Calculated properties

In3AlGa4P8 (Pm, no. 6) by PBEsol => energy relative to the composition-weighted average of GaAlP2 and GaInP2 in their Pm forms 1.468 meV atom⁻¹